First-principles data

We ran r2SCAN+rVV10 on a surface Pt atom (bonded to 2 H and 9 Pt; 0.1 Å above the adsorbate-free surface's top heavy atom) beside the adsorbed product of the step H2 → H* + H* (H2 dissociates at a bond to H) on Pt(111) (clean surface) (surface coverage 0.94 nm⁻²) (remark: the program warned about the relaxation's electronic state; the product may have lower forms) and found that its r(Pt-H) is 1.86 angstrom, its lower end of the Pt–Pt bond-length range is 2.76 angstrom and its max. Pt-Pt bond distance is 2.88 angstrom.